DFT results

* amorphous indium gallium oxide with an atomic In:Ga ratio of 1:2, Ga atom (bonded to 4 O at 1.82 to 1.98 Å), defect-free, quenched sample 7: HSE06 on r2SCAN geometries (remark: such values missed their lab check; a learned potential made the glass) ⁷¹Ga NMR quadrupolar coupling parameter C_Q -15.4 MHz
* amorphous gallium zinc oxide with an atomic Ga:Zn ratio of 2:1, Ga atom (bonded to 4 O; 3.65 Å from the defect) at an O vacancy (charge 0; the missing O was bonded to 2 Ga and 1 Zn; nearest metals Ga at 1.4 Å, Ga at 1.6 Å, Zn at 2.4 Å, Ga at 3.1 Å and Ga at 3.3 Å): DFT-r2SCAN (remark: such values missed their lab check; a learned potential made the glass) ⁷¹Ga NMR quadrupolar coupling parameter C_Q 13.7 MHz, asymmetry parameter of the nuclear quadrupole interaction 0.75
* amorphous mixed oxide of indium, gallium and zinc in the atomic proportions 2:3:1, Ga atom (bonded to 4 O; 3.84 Å from the defect) at an O vacancy holding one H (charge -1; as H on metal; the missing O was bonded to 1 In and 2 Ga; nearest metals In at 1.8 Å, Ga at 1.8 Å, Ga at 2.4 Å, Zn at 2.8 Å and In at 2.9 Å): LAK on r2SCAN geometries (remark: such values missed their lab check; a learned potential made the glass; metals trap two of the electrons, and in HSE06 such forms are almost never as stable as charge +1) ⁷¹Ga NMR quadrupolar coupling parameter C_Q 9.2 MHz
* amorphous gallium zinc oxide with an atomic Ga:Zn ratio of 1:1, Ga atom (bonded to 4 O at 1.84 to 1.94 Å), defect-free, quenched sample 7: HSE06 on r2SCAN geometries (remark: such values missed their lab check; a learned potential made the glass) ⁷¹Ga NMR quadrupolar coupling parameter C_Q 25.5 MHz
* amorphous indium gallium oxide with an atomic In:Ga ratio of 1:5, Ga atom (neighbours O at 1.84, 1.85, 1.86 and 1.88 Å; nearest metal Ga at 3.16 Å; 2.27 Å from the defect) at an O vacancy (charge +2; the missing O was bonded to 1 In and 2 Ga; nearest metals Ga at 1.9 Å, In at 2.2 Å, Ga at 2.3 Å, Ga at 3.2 Å and Ga at 3.3 Å): LAK on r2SCAN geometries (remark: such values missed their lab check; a learned potential made the glass) ⁷¹Ga NMR quadrupolar coupling parameter C_Q 20.2 MHz, asymmetry parameter of the nuclear quadrupole interaction 0.48
* amorphous mixed oxide of indium, gallium and zinc in the atomic proportions 1:3:6, Ga atom (neighbours O at 1.79, 1.83, 1.89 and 1.93 Å; nearest metal Zn at 3.16 Å; 2.5 Å from the defect) at interstitial H (charge +1; as a hydroxyl; nearest metals Ga at 2.5 Å, Zn at 2.6 Å, In at 3.0 Å, Zn at 3.0 Å and Zn at 3.1 Å): LAK on r2SCAN geometries (remark: such values missed their lab check; a learned potential made the glass) ⁷¹Ga NMR quadrupolar coupling parameter C_Q 17.2 MHz, asymmetry parameter of the nuclear quadrupole interaction 0.60
* Ga2O3 in the amorphous state, Ga atom (bonded to 5 O; to 4 O without the defect; 2.43 Å from the defect) at interstitial H (charge -1; as a hydroxyl; nearest metals Ga at 2.4 Å, Ga at 2.4 Å, Ga at 2.6 Å, Ga at 2.6 Å and Ga at 2.6 Å): DFT-r2SCAN (remark: such values missed their lab check; a learned potential made the glass; metals trap two of the electrons; includes a lasting rearrangement of the glass) ⁷¹Ga NMR quadrupolar coupling parameter C_Q 3.9 MHz, asymmetry parameter of the nuclear quadrupole interaction 0.62
* amorphous indium gallium oxide with an atomic In:Ga ratio of 1:1, Ga atom (bonded to 5 O; 2.90 Å from the defect) at interstitial H (charge -1; as H on metal; nearest metals Ga at 1.5 Å, Ga at 1.7 Å, Ga at 2.9 Å, In at 3.0 Å and In at 3.3 Å): LAK on r2SCAN geometries (remark: such values missed their lab check; a learned potential made the glass; usually not the lowest form at this charge) ⁷¹Ga NMR quadrupolar coupling parameter C_Q -11.7 MHz